DFT results

Nb2CIn MAX phase [P63/mmc] by PBEsol => formation energy -0.52 eV per atom
TlBiTe2 [R-3m] by PBE0 => calculated band gap 1.05 eV